The (103) surface of NiRh2O4 (Imma) (on: cation) was studied in r²SCAN+U, where its adsorption energy of NH3 at a cation site equals -1.87 eV.
A (112) slab of Ce7 O24 Pa2 Pt2 Y2 (Cm) was studied in DFT-r2SCAN, where its adsorption energy of NH3 at a cation site equals -2.37 eV.
Within DFT-r2SCAN, a (221) slab of B4 Ca2 Ga1 O12 Sb1 (P-1) (on: cation) is found to have an adsorption energy of NH3 at a cation site of -1.83 eV.
Within DFT-r2SCAN, a (001) slab of Hg1 O8 Te1 V2 (P2_1/c) (on: cation) is found to have an adsorption energy of NH3 at a cation site of -1.26 eV.
Within DFT-r2SCAN, the (0001) surface of Dy5Mo(BO3)6 (P-3) (on: cation) is found to have an adsorption energy of NH3 at a cation site of -1.28 eV.
A (100) slab of O4 Rh2 Sr1 (Pnma) (on: cation) was studied in DFT-r2SCAN, where its adsorption energy of NH3 at a cation site equals -1.60 eV.
A (131) slab of Ni3 O6 Rh2 (C2/m) (on: cation) was studied in r²SCAN+U, where its adsorption energy of NH3 at a cation site equals -1.67 eV.
Within DFT-r2SCAN, a (100) slab of Ga1 O9 V3 (C2/c) is found to have an adsorption energy of NH3 at a cation site of -1.84 eV.
A (110) slab of Al3 Hg1 Li1 O12 Si3 (P-1) was studied in DFT-r2SCAN, where its adsorption energy of NH3 at a cation site equals -1.87 eV.
A (121) slab of O8 Pt1 V2 Zn1 (Pnnm) (on: cation) was studied in r²SCAN+U, where its adsorption energy of NH3 at a cation site equals -2.86 eV.
Within r²SCAN+U, a (001) slab of Mn1 O8 Ti3 (P2/m) (on: cation) is found to have an adsorption energy of NH3 at a cation site of -1.25 eV.
A (201) slab of Hg2 Ni3 O8 (C2/m) (on: cation) was studied in r²SCAN+U (remark: with the NH3 split), where its adsorption energy of NH3 at a cation site equals -1.38 eV.
A (011) slab of Al1 Co1 O3 (P2_1/c) (on: cation) was studied in DFT-r2SCAN, where its adsorption energy of NH3 at a cation site equals -1.85 eV.
Within r²SCAN+U, the (0001) surface of GaVO3 (P63/mmc) is found to have an adsorption energy of NH3 at a cation site of -1.68 eV.